Simulation summary

Task: estimate the r2SCAN result for polar orthorhombic HfO2 (space group Pca2_1) with 3.12% of the cations replaced by Mg and 6.25% by Nb (no applied stress, Hf29Nb2MgO64 quasirandom supercell (one configuration), homogeneous reversal via polar-spacer layer interchange) (remark: the same calculation in r2SCAN+rVV10 missed its lab check; another path to the same state is lower; real films switch at far lower fields).
Answer: intrinsic coercive field from the maximum slope of the switching path, forward 16.6 MV/cm and backward-switching intrinsic Ec, from the steepest gradient of the energy–polarization path 19.9 MV/cm

Task: estimate the PBEsol result for wurtzite-type ZnO with beryllium substituted on 25% of the cation sites ((0001) film with εxx = εyy = -3% in the film plane, one Zn36Be12O48 SQS supercell, all dipoles reversed together via the layered hexagonal structure) (remark: the same calculation in r2SCAN+rVV10 missed its lab check; real films switch at far lower fields).
Answer: intrinsic coercive field from the maximum slope of the switching path, forward 43.6 MV/cm and backward-switching intrinsic Ec, from the steepest gradient of the energy–polarization path 46.4 MV/cm